DFT results

formula	symmetry	case	method	remark	result
GaN (P63mc) with Sn on 1.39% of the N sites (6.1×10²⁰ cm⁻³)	-	periodic array of neutral dopants, at the undoped r2SCAN lattice, no spin-orbit coupling	LAK on r2SCAN geometries	not checked against measurements	theoretical mean energy of the second-lowest minority-spin Sn p level in the gap (above the valence band edge) 1.79 eV; theoretical bottom of the second-lowest minority-spin Sn p level in the gap (above the valence band edge) 1.73 eV; theoretical top of the second-lowest minority-spin Sn p level in the gap (above the valence band edge) 1.86 eV; filling of the second-lowest minority-spin Sn p level in the gap 50 %; share on Sn of the second-lowest minority-spin Sn p level in the gap 36 %
anatase TiO2 (I41/amd) doped with Ta on 6.25% of the Ti sites (1.8×10²¹ cm⁻³)	-	periodic dopants in the neutral charge state, lattice vectors of the r2SCAN-relaxed undoped host, spin-orbit effects omitted	DFT-r2SCAN	the same calculation in HSE06 missed its lab check	Fermi level above the valence band edge 3.147 eV; optical effective mass of the electrons 1.10 m_e; unscreened plasma energy 1.51 eV
ferroelectric LiTaO3	R3c	Cd on Li's site	DFT-r2SCAN	-	Bader charge of the Cd atom (defect charge +1) 1.34 e
the first transition state in the aqueous cleavage of the Si-C bond of SiF3-CH2OH (a cluster model of a low-k film, as made or after a plasma) by water	-	3 further explicit waters, in pure water, associative path; at this point: Si-O forms and H transfer	ωB97M-V/SMD//B3LYP-D4	-	Si-C Wiberg bond order (bond to the leaving group) 0.77; intrinsic atomic orbital charge on the central Si 1.95 e; intrinsic atomic orbital charge on the leaving C -0.47 e; Si-O Wiberg bond order (forming bond) 0.23
O vacancy near the interface of amorphous Al2O3 on bixbyite In2O3(001)	-	distance to interface 2 = 5.1 Å, in a-Al2O3, Al coordination number 3	DFT-HSE06	one site in one model; a nearby site is lower; a lower state of another sort isn't counted; the defect moves or rebonds away from this site; a lower structure may be missing; this method missed its lab check	effective correlation energy U (charge +1) -0.86 eV
atomic iodine adsorbed on rhodium (111) with chlorine preadsorbed at 7.0 atoms/nm²	-	surface cell area 1.01 nm²	rev-vdW-DF2	this method missed its lab check on clean surfaces	adsorption energy (negative if bound) -2.17 eV; change in adsorption energy from the clean surface (positive if weaker) 1.23 eV
freestanding (-111)-oriented monoclinic Hf0.5Zr0.5O2 (P21/c) thin film with a thickness of 6 cation layers	-	Hf and Zr in alternate planes, with 2 H2O taken up on each face, doped with 1 Si for Hf per 44 Å² cell, dopants in the outermost cation layer at the face with the higher vacuum level before doping	one-shot HSE06 on r2SCAN+rVV10 orbitals and geometries	not checked against measurements; includes a lasting rearrangement of the host; sensitive to the arrangement of H; the k-mesh can miss a band edge	ionisation energy (face with the higher vacuum level before doping) 7.02 eV; ionisation energy (face with the lower vacuum level before doping) 7.28 eV; electron affinity (face with the higher vacuum level before doping) 1.51 eV; electron affinity (face with the lower vacuum level before doping) 1.77 eV; theoretical band gap (counting any surface states) 5.5 eV
amorphous HfO2 with 6.7 OH groups/nm²	-	Cl atom (in CH3Cl2Si; bonded to Si; one of 2 alike) of reacted SiMeCl3 (split into CH3Cl2Si (on O) and Cl (on Hf)), coverage 0.84 × 10¹⁴ cm⁻²	r2SCAN+rVV10	one small patch, and a learned potential made the glass; other products may be lower	bond length Cl-Si 2.07 Å; height above the adsorbate-free surface's top heavy atom 1.6 Å
Mo(110) with O occupying threefold hollows at half-monolayer coverage, (2×1)	-	band of the rock of CH3 bonded to Si (the highest in wavenumber of 3 such; 3 modes per cell) at the reacting site after the step SiMe3(NMe2) → SiMe3* + NMe2*, cell area 1.1 nm²	r2SCAN+rVV10	such values missed their lab check in r2SCAN+rVV10; the product may have lower forms	harmonic wavenumber of the band's lowest mode 841 cm-1; harmonic wavenumber of the band's highest mode 853 cm-1
H interstitial in amorphous Ga-Zn-O (Ga:Zn = 1:5)	-	model 7 (150 atoms/cell), Fermi level at EC, reservoir ½H2	DFT-r2SCAN	a learned potential made the glass; the activation energy is too high, to judge by measurements	lowest formation energy plus long-range migration barrier (charge +1) 0.12 eV
adsorbate-free MgO(100)	-	gain peak (mostly the antisymmetric C-H stretch of CH3 bonded to Mg and Si) in the infrared difference spectrum (after less before, reacting groups only, field normal to the surface, 20 cm-1 line width) of the step SiMe3(NMe2) → SiMe3* + NMe2*, cell area 1.4 nm²	r2SCAN+rVV10	not checked against measurements; the product may have lower forms	infrared intensity gained (per cell, as that of one line of the same height) 4.9 km/mol
ordered Sc0.125Al0.875N	Cm	Ag at the Al position (Ag_Al), chemically ordered alloy, 2a site, 4 N neighbors, mean bond length 1.91 Å	DD-RSH-CAM	less sure for a partly filled d or f shell	transition level above valence band (+1/0) 1.39 eV; transition level below conduction band (+1/0) 4.61 eV; transition level above valence band (0/-1) 2.02 eV; transition level below conduction band (0/-1) 3.98 eV; transition level above valence band (-1/-2) 2.70 eV; transition level below conduction band (-1/-2) 3.31 eV
amorphous SiO2 with 4.1 OH groups/nm²	-	Cl atom (in Cl3Nb; bonded to Nb; accepting an H bond from O; Cl-Nb 2.34 Å; one of 2 alike) of the adsorbed product of the step O-H* + O-NbCl4* → (O)2NbCl3* + HCl (earlier: NbCl5 binds at O-H and loses Cl as HCl), coverage 0.69 × 10¹⁴ cm⁻²	PBEsol ΔSCF on r2SCAN+rVV10 geometries	not checked against measurements; one small patch, and a learned potential made the glass; the surface is metastable, as it has a lower form; the product may have lower forms	core-level Cl 2p3/2 binding-energy shift (relative to Cl bonded to Nb in gaseous NbCl5, a mean over 5 such atoms) -0.57 eV
wurtzite AlN	P63mc	Tc on Al's site, net spin 1 μB at charge +1 and 0 μB at charge 0	DD-r2SCAN	-	transition level above valence band (+1/0) 3.36 eV; transition level below conduction band (+1/0) 3.29 eV
a-InGaO (In:Ga = 1:1)	-	In atom (with a share of the trapped electrons; neighbours O at 2.17, 2.18, 2.19 and 2.30 Å; nearest metal In at 2.87 Å; 2.07 Å from the defect) at an O vacancy holding one H (charge -1; as H on metal; the missing O was bonded to 4 In; nearest metals In at 2.0 Å, In at 2.1 Å, In at 2.3 Å, In at 2.4 Å and In at 3.8 Å)	LAK on r2SCAN geometries	such values missed their lab check, which had only other elements; a learned potential made the glass; it may ionize in a larger cell; metals trap two of the electrons, and in HSE06 such forms are almost never as stable as charge +1	quadrupole coupling C_Q of ¹¹⁵In 347 MHz; field-gradient asymmetry η 0.62
CuBe intermetallic	Pm-3m	under (112)[-1-11] shear, all other stress components relaxed	DFT-PBEsol	the same calculation in r2SCAN missed its lab check	ideal shear strength (first peak of the true stress) 4.77 GPa
Hf0.5Zr0.5O2:(Ge,Ce) in the polar Pca2₁ phase, on 6.25% and 6.25% of cation sites respectively	-	zero pressure, single Hf14Zr14Ge2Ce2O64 SQS realization, uniform (no nucleation or domain walls) switching through the tetragonal phase	HSE06 on r2SCAN+rVV10 geometries	-	theoretical band gap (at the transition state) 3.9 eV
wurtzite ZnO with Na on 8.33% of the cation sites and In on 8.33% of the cation sites	-	stress-free, one quasi-random Zn40Na4In4O48 cell, lowest unconstrained path found for polarization reversal in 48 formula units	HSE06 on r2SCAN+rVV10 geometries	not checked against measurements	switching barrier 49.4 meV per formula unit
tetragonal STO	I4/mcm	Cd at the Ti position (Cd_Ti), charge -1, spin 1/2, about C1 symmetry, nucleus: O with 1 Ti at 1.91 Å, 1 Cd at 2.22 Å and 2 Sr at 2.45 to 2.51 Å, 2.24 Å from the atom with the most spin	PBEsol on HSE06 geometries	this charge is never the stable one; some of the distortion may be the host's own	isotropic ¹⁷O hyperfine coupling a -23.3 MHz; axial ¹⁷O hyperfine coupling b (A∥ = a + 2b) -55.3 MHz; quadrupole coupling eQVzz/h of ¹⁷O -7.33 MHz; net spin on the atom (in its Voronoi cell) 0.354 electrons
hexagonal lanthana	P-3m1	Cu at the La position (Cu_La), spin magnetic moments of 2 and 1 μB in charge states +2 and +1, respectively	DFT-HSE06	it has rearranged away from the named sites; the same atoms are lower as another defect; the host also self-traps holes; such energies were too low in their lab check	vertical photoionization energy (hole release from charge +2) 1.65 eV
capture of a free electron by vapor-phase ScCl2(NiPr2) with dissociation to ScCl2⁻ + NiPr2	-	-	PBE0-D3(BJ)//ωB97X-D3(BJ)	not checked against measurements	thermochemical threshold energy at 0 K 2.51 eV
O vacancy with extra F near the Si(001)/SiO2 interface, model 3	-	at a depth of 5.6 Å in amorphous SiO2 from interface 1	DFT-HSE06	one site in one model; one charge is only metastable; this method missed its lab check	transition level above valence band of Si (0/-1) 1.58 eV
gaseous SiCl3(iPr-amd)	-	name: trichloro(N,N'-diisopropylacetamidinato)silane	ωB97M-V//ωB97X-D3(BJ)	-	change in the cation's energy on relaxing from the neutral's geometry -0.37 eV
missing oxygen atom near the interface of o-HfO2(100) on a-Al2O3	-	distance to interface 1 = 4.2 Å, in a-Al2O3, Al coordination number 3	DFT-HSE06	one site in one model; shallow levels aren't counted; a lower structure may be missing	stable charge with the Fermi level at the VBM of orthorhombic HfO2 2 e; stable charge with the Fermi level at the CBM of orthorhombic HfO2 0.00 e